DFT (PBEsol) run on Ir3Fe3Cu2 (Cmmm), -2.4% biaxial strain in the (001) plane finished: lattice constant a = 6.929 Å, lattice parameter b = 7.350 Å, lattice parameter c = 3.821 Å, density ρ = 14.87 g/cc, mean nearest-neighbour (NN) spacing = 2.498 Å, d_min(Cu–first shell) = 2.525 Å